{"compound": "MoIrCo3Ni3", "space_group": "P-4m2", "system": "neutral Ir-on-Ni antisite (next to 4 Co, 4 Ir and 4 Ni), 32-atom cell", "method": "r2SCAN", "average DOS within approximately ±0.4 eV of the Fermi level [states/eV per atom]": 0.960, "spin polarization ratio near the Fermi energy [%]": -7.97, "total magnetic moment per cell [μ_B]": 26.58, "largest atomic spin magnetic moment [μ_B]": 1.823}
{"compound": "L21 TiCu₂Al", "method": "r2SCAN", "average DOS within approximately ±0.4 eV of the Fermi level [states/eV per atom]": 0.403}
{"compound": "Co3Ag2PdSb6", "space_group": "R-3", "method": "HSE06", "remark": "doubtful: the run may have ended in a false, metastable or unconverged electronic or spin state", "average DOS within approximately ±0.4 eV of the Fermi level [states/eV per atom]": 0.379, "energy of mixing ΔE_mix (reference states: CoPdSb₂ and CoAgSb₂, both in space group P-3m1) [meV atom⁻¹]": 6.601}
{"compound": "Fe3CoPd2Ni6", "space_group": "Pm", "system": "neutral Ni-on-Pd antisite (next to 2 Co, 4 Fe, 4 Ni and 2 Pd), 24-atom cell", "method": "r2SCAN+rVV10", "average DOS within approximately ±0.4 eV of the Fermi level [states/eV per atom]": 0.563, "spin polarization ratio near the Fermi energy [%]": -49.74, "total magnetic moment per cell [μ_B]": 33.05, "largest atomic spin magnetic moment [μ_B]": 3.300}
{"compound": "ordered In₄.₅Ga₀.₅Sn", "space_group": "P4/mmm", "method": "PBEsol", "average DOS within approximately ±0.4 eV of the Fermi level [states/eV per atom]": 0.485}
{"compound": "CaCo3V4O12", "space_group": "Im-3", "system": "neutral V vacancy, 40-atom cell", "method": "r2SCAN+rVV10", "average DOS within approximately ±0.4 eV of the Fermi level [states/eV per atom]": 0.248, "spin polarization ratio near the Fermi energy [%]": 64.22, "total magnetic moment per cell [μ_B]": 20.99, "largest atomic spin magnetic moment [μ_B]": 2.492}
{"compound": "L12 AuCu₃", "system": "Ti incorporated on the Au sublattice, 1 in 8", "method": "optB88-vdW", "average DOS within approximately ±0.4 eV of the Fermi level [states/eV per atom]": 0.369}
{"compound": "Mg-La-Y compound Mg₉La₁₆Y₂", "space_group": "Cm", "system": "far pair", "method": "HSE06", "average DOS within approximately ±0.4 eV of the Fermi level [states/eV per atom]": 0.957}
{"compound": "tetragonal Nb₄N₃", "system": "Ta incorporated on the Nb sublattice (5-fold site), 1 in 20", "method": "PBEsol", "average DOS within approximately ±0.4 eV of the Fermi level [states/eV per atom]": 0.397}
{"compound": "Hf-Ni-Al compound Hf₂NiAl₃", "space_group": "P6₃/mmc", "system": "neutral Ni vacancy, 36-atom cell", "method": "AM05", "average DOS within approximately ±0.4 eV of the Fermi level [states/eV per atom]": 0.846}
{"compound": "Mg-Sc-Pt-Cu compound MgScPtCu", "space_group": "F-43m", "system": "Ga incorporated on the Pt sublattice, 1 in 8", "method": "GAM", "average DOS within approximately ±0.4 eV of the Fermi level [states/eV per atom]": 0.568}
{"compound": "Ba-Mg-Au-Zn compound BaMgAu₂Zn₂", "space_group": "C2/m", "system": "neutral Zn vacancy, 24-atom cell", "method": "r2SCAN+D3(BJ)-ATM", "average DOS within approximately ±0.4 eV of the Fermi level [states/eV per atom]": 0.415}
{"compound": "HfTiNb4Ga6", "space_group": "C2/m", "method": "TM", "average DOS within approximately ±0.4 eV of the Fermi level [states/eV per atom]": 0.476}
{"compound": "Mg-Ni-Cu compound MgNi₂Cu₃", "space_group": "P6/mmm", "system": "Zn incorporated on the Mg sublattice, 1 in 6", "method": "MS-PBEl", "average DOS within approximately ±0.4 eV of the Fermi level [states/eV per atom]": 0.686}
{"compound": "zirconium vanadium carbide ZrV₃C₄", "space_group": "R-3m", "system": "neutral vanadium vacancy (site 1 of 2), 32-atom cell", "method": "HSE06", "average DOS within approximately ±0.4 eV of the Fermi level [states/eV per atom]": 0.298}
{"compound": "Mo₂Si₅C₇", "space_group": "R3m", "method": "MS-PBEl", "average DOS within approximately ±0.4 eV of the Fermi level [states/eV per atom]": 0.256}
{"compound": "MgCdTe2", "space_group": "C2/m", "system": "neutral Cd-on-Te antisite (next to 2 Cd and 4 Mg), 48-atom cell", "method": "PBEsol", "average DOS within approximately ±0.4 eV of the Fermi level [states/eV per atom]": 0.119}
{"compound": "Hf-Pd-Al compound HfPd₆Al", "space_group": "P4/mmm", "method": "HSE06", "average DOS within approximately ±0.4 eV of the Fermi level [states/eV per atom]": 0.241}
{"compound": "Pt-Cu compound Pt₇Cu", "space_group": "Fm-3m", "method": "r2SCAN+rVV10", "average DOS within approximately ±0.4 eV of the Fermi level [states/eV per atom]": 1.092}
{"compound": "Ta-Cr-Co compound Ta₈CrCo₁₅", "space_group": "R-3m", "method": "LDA", "average DOS within approximately ±0.4 eV of the Fermi level [states/eV per atom]": 1.378}
{"compound": "Ta-W compound Ta₇W₅", "space_group": "Cmmm", "method": "PBEsol", "average DOS within approximately ±0.4 eV of the Fermi level [states/eV per atom]": 0.800}
{"compound": "Rh-Pd compound RhPd₈", "space_group": "I4/mmm", "method": "r2SCAN+SOC", "average DOS within approximately ±0.4 eV of the Fermi level [states/eV per atom]": 1.725}
{"compound": "Hf3Fe2In3", "space_group": "P31m", "method": "PBEsol", "average DOS within approximately ±0.4 eV of the Fermi level [states/eV per atom]": 0.785}
{"compound": "Ca4Pt3", "space_group": "R-3m", "system": "neutral Ca vacancy (5-fold site), 28-atom cell", "method": "r2SCAN", "average DOS within approximately ±0.4 eV of the Fermi level [states/eV per atom]": 0.319}
{"compound": "RuCo₂NiRh₂Al₆", "space_group": "Pmm2", "method": "r2SCAN", "average DOS within approximately ±0.4 eV of the Fermi level [states/eV per atom]": 0.322, "G_Hill [GPa]": 119.8, "Hill-averaged Young's modulus [GPa]": 300.3, "energy of mixing ΔE_mix (reference states: RuCo₂Ni₃Al₆ and RuCo₂Rh₃Al₆, both in space group Pmm2) [meV atom⁻¹]": 11.12, "polycrystalline Poisson's ratio ν (Hill average)": 0.253, "aggregate compressional wave velocity VP [km/s]": 7.090}
{"compound": "zirconium nickel silicide Zr₂Ni₁₂Si₇", "space_group": "P-3", "system": "Zn incorporated on the Si sublattice (6-fold site), 1 in 14", "method": "r2SCAN+rVV10", "remark": "doubtful: the average over energy may be far from the value at the Fermi level itself, and can even change the other way", "average DOS within approximately ±0.4 eV of the Fermi level [states/eV per atom]": 0.493}
{"compound": "2H-TaSe₂", "space_group": "P6₃/mmc", "system": "Sn incorporated on the Se sublattice, 1 in 16", "method": "BEEF-vdW", "average DOS within approximately ±0.4 eV of the Fermi level [states/eV per atom]": 0.644}
{"compound": "Sc-Cu-In compound ScCu₄In", "space_group": "F-43m", "system": "Zn incorporated on the Cu sublattice, 1 in 16", "method": "r2SCAN", "average DOS within approximately ±0.4 eV of the Fermi level [states/eV per atom]": 0.302}
{"compound": "Zr-Ta-Ir compound ZrTaIr₆", "space_group": "P4/mmm", "system": "neutral Ir-on-Zr antisite defect, 32-atom cell", "method": "r2SCAN", "average DOS within approximately ±0.4 eV of the Fermi level [states/eV per atom]": 0.579}
{"compound": "indium selenide In₃Se₄", "space_group": "R-3m", "system": "Lu incorporated on the In sublattice (6-fold site), 1 in 12", "method": "r2SCAN+D3(BJ)", "average DOS within approximately ±0.4 eV of the Fermi level [states/eV per atom]": 0.200}
{"compound": "Ca₂Fe₂P₂CN", "space_group": "Imma", "method": "HSE06", "average DOS within approximately ±0.4 eV of the Fermi level [states/eV per atom]": 0.215, "spin polarization ratio near the Fermi energy [%]": 12.55, "largest atomic spin magnetic moment [μ_B]": 2.442, "energy of mixing ΔE_mix (reference states: CaFePN and CaFePC, both in space group P4/nmm) [meV atom⁻¹]": -75.75}
{"compound": "Ti-Ru-Co-Cu compound Ti₆RuCo₃Cu₂", "space_group": "P4mm", "method": "r2SCAN", "remark": "doubtful", "average DOS within approximately ±0.4 eV of the Fermi level [states/eV per atom]": 0.724, "spin polarization ratio near the Fermi energy [%]": 22.38, "largest atomic spin magnetic moment [μ_B]": 1.509}